Simulation summary

- PdNiSi2 [Pmn21], (010) surface, 5.4 Å film: SevenNet-0 (machine-learned potential) surface energy 1.1 J m-2
- stishovite (SiO2) [#136], (001) face, 5.4 Å film: RPBE (remark: doubtful: it includes the strain energy of another functional's geometry) surface energy 0.6 J m-2 [lab value: SiO2 (amorphous): mean surface energy = 0.259 J/m² (296 K, surface in air, HF solution calorimetry)]
- wolframite InTaO4 (001) [#13], 5.2 Å film: MACE-MPA-0+D3(BJ) (machine-learned potential) surface energy 1.4 J m-2
- Fe3Al [Fm-3m], (110) surface, 4.1 Å film: SevenNet-l3i5 (machine-learned potential) surface energy 1.9 J m-2
- NaCl-type LuBi (001), 12.3 Å film: PET-OMat-S (machine-learned potential) surface energy 0.4 J m-2
- Ti2Mo2CN3 (100) [#44], 5.7 Å film: MACE-MPA-0 (machine-learned potential) surface energy 2.0 J m-2
- CoAgAs4 (11-20) [#166], 6.3 Å film: PBE surface energy 0.4 J m-2
- wurtzite ZnS (10-10) [#186], 6.7 Å film: PBEsol (remark: doubtful: it includes the strain energy of another functional's geometry) surface energy 0.5 J m-2
- 2H Cu3Al martensite (100), 4.2 Å film: LDA (remark: doubtful: it includes the strain energy of another functional's geometry) surface energy 1.7 J m-2
- Pb5S3SeTe (11-20) [#160], 4.3 Å film: PW91 (remark: doubtful: it includes the strain energy of another functional's geometry) surface energy 0.2 J m-2
- AuSn2 (001) [#61], 11.8 Å film: PBEsol surface energy 0.6 J m-2
- Si2CGe (110) [#26], 6.0 Å film: PBE surface energy 0.9 J m-2
- Ni3Fe (100) [#139], 3.5 Å film: PBEsol surface energy 2.7 J m-2
- Nb2WMo2 (0001) [#166], 9.2 Å film: PET-OMat-S (machine-learned potential) surface energy 3.1 J m-2
- RuGe [Pm-3m], (110) surface, 4.2 Å film: r2SCAN surface energy 1.5 J m-2
- InGa4Sb5 (11-20) [#160], 8.9 Å film: PBE surface energy 0.4 J m-2
- wurtzite BP (10-10), 11.1 Å film: PBE surface energy 1.5 J m-2
- Li4Mg (100) [#12], 13.7 Å film: WC (remark: doubtful: it includes the strain energy of another functional's geometry) surface energy 0.6 J m-2
- ZnSiO3 (001) [#12], 11.0 Å film: PBEsol surface energy 0.8 J m-2
- TaNb2C3 (010) [#71], 8.9 Å film: rev-vdW-DF2 (remark: doubtful: it includes the strain energy of another functional's geometry) surface energy 1.9 J m-2
- BAlP2 (11-20) [#160], 5.3 Å film: revTPSS (remark: doubtful: it includes the strain energy of another functional's geometry) surface energy 0.6 J m-2
- Pt [Fm-3m], (111) surface, 20.6 Å film: PBEsol (remark: doubtful: it includes the strain energy of another functional's geometry) surface energy 2.0 J m-2 [lab value: Pt (Fm-3m): mean surface energy = 2.28 J/m² (at the melting point)]
- Tl3Br2I (11-20) [#187], 6.8 Å film: PET-MAD-S 1.6 (machine-learned potential) surface energy 0.2 J m-2
- CoNiCu (110) [#107], 5.2 Å film: MACE-MPA-0 (machine-learned potential) surface energy 2.0 J m-2
- CsLiTeO4 (100) [#82], 12.1 Å film: PET-MAD-S 1.6+D3(BJ) (machine-learned potential) surface energy 0.4 J m-2
- rutile TiO2 [P42/mnm], (001) surface, 8.9 Å film: Buckingham (force field) surface energy 2.4 J m-2 [lab value: TiO2 (rutile, P42/mnm): mean surface energy = 2.2 J/m² (surface enthalpy)]
- epsilon-Hf3N2 (11-20), 6.4 Å film: PBE surface energy 2.4 J m-2
- Mg2Hg2ZnTe5 [Cm], (010) surface, 9.0 Å film: PET-OMat-S (machine-learned potential) surface energy 0.2 J m-2
- fluorite-type CoSi2 (111), 12.3 Å film: LDA (remark: doubtful: it includes the strain energy of another functional's geometry) surface energy 1.8 J m-2
- β1-Ni3Si (111), 4.0 Å film: PBEsol surface energy 2.2 J m-2
- TaNbAsP (010) [#44], 8.5 Å film: PBE (remark: doubtful: it includes the strain energy of another functional's geometry) surface energy 2.6 J m-2
- Ag [Fm-3m], (111) surface, 4.8 Å film: LDA surface energy 1.4 J m-2 [lab value: Ag (Fm-3m): mean surface energy = 1.14 J/m² (crystal-vapour)]